The (105) facet of AgCdGaTe₃ [I4̄2d] was studied in r²SCAN (remark: perhaps lowered by a distortion), where its γ_surf equals 0.3 J m-2.

CaCu2V2O8 [P21/c] was studied in r²SCAN+U, where its crystal density equals 3.91 g/cc and its decomposition energy (negative if stable) equals 19 meV/atom.

Within r²SCAN+rVV10, Y₄CuTe₃ [Cmmm] is found to have a crystal density of 6.00 g/cc, a decomposition energy (negative if stable) of 50 meV/atom, an E_coh per atom of 4.85 eV/atom and a density of states at the Fermi energy of 0.71 per eV per atom.

NbTe₃ [Cmcm] was studied in r²SCAN, where its crystal density equals 7.09 g/cc, its decomposition energy (negative if stable) equals 34 meV/atom, its E_coh per atom equals 3.72 eV/atom and its density of states at the Fermi energy equals 0.42 per eV per atom.

Within r²SCAN, Y₈GaB₃₂ [Imm2] (no spin) is found to have a heat of formation of -0.5 eV/atom.

Within RPBE, the (001) facet of Ce₂MgNi₂ [P4/mbm] is found to have a RPBE ΔE_ads(*H) of -0.45 eV.

rock-salt hafnium monocarbide was studied in r²SCAN, where its crystal density equals 12.66 g/cc, its E_coh per atom equals 8.07 eV/atom and its density of states at the Fermi energy equals 0.115 per eV per atom. Measurements on it find a density of 12.76 g/cm³ (fcc) and a cohesive energy of 380 kcal/mol.

Within r²SCAN, a neutral vacant oxygen site (Va_O) in Ra₂Ru₃O₈ [C2/m] (O-rich) is found to have an E_form of 3.3 eV.

M-type hexaferrite LaFe₁₂O₁₉ was studied in r²SCAN+U, where its heat of formation equals -1.8 eV/atom.

Lu₂Ag₂Sn [P4/mbm] was studied in r²SCAN, where its heat of formation equals -0.4 eV/atom.

V₂Al₃ [P4/m] was studied in r²SCAN, where its crystal density equals 4.26 g/cc, its E_coh per atom equals 4.29 eV/atom and its density of states at the Fermi energy equals 0.65 per eV per atom.

Pr2Ti3O8Br2 [Pbcn] was studied in r²SCAN, where its bulk modulus K equals 86 GPa.

Within HSE06, two-layer pseudowollastonite (calcium metasilicate) is found to have a calculated E_g (direct) of 6.61 eV.

Within r²SCAN0, rock-salt strontia [Fm3̄m] is found to have a calculated band gap E_g of 5.8 eV. Measurements on SrO (Fm-3m) find a band gap of 5.7 eV.

Within the study of doping limits (r²SCAN+rVV10, against HSE06's band edges), MgHg₃S₄ [P4̄3m] is found to have an n-type doping limit below the CBM of -0.42 eV, a p-type pinning level E_pin − E_VBM of 0.37 eV and a lesser of the p-type doping limit above E_V and the n-type doping limit below E_C of -0.42 eV.

Within r²SCAN, Ta₄GaSi [I422] is found to have a calculated band gap E_g of 0.0 eV.

NaGdHgF₆ [P3] was studied in r²SCAN, where its cell volume per atom equals 13 Å3/atom.

Within r²SCAN, YPdPb [P6̄2m] is found to have a bulk modulus K of 92 GPa.

BaMg₂Sb₂ [P3̄m1] was studied in an optimally tuned hybrid (PBE-based), where its optimally tuned short-range exact-exchange fraction equals 31.3 % and its second central moment of the Wannier function used in the tuning procedure equals 4.25 Å².

Within r²SCAN, the (210) facet of half-Heusler zirconium nickel tin (no spin) (remark: may be polar) is found to have a γ_surf of 2.1 J m-2.

Nb₄CrSi₃ [I4/mcm] was studied in r²SCAN, where its modulus of elasticity in shear equals 113 GPa and its modulus of elasticity equals 283 GPa.

CsAuSnS₃ [C2/m] was studied in r²SCAN+rVV10, where its calculated band gap E_g equals 1.9 eV.

VCoGe [Pnma] was studied in r²SCAN, where its cell volume per atom equals 13 Å3/atom.

The (0001) surface of BaPd6Ga4 [P-6m2] (slab: large) was studied in RPBE, where its RPBE ΔE_ads(*O) equals -0.48 eV.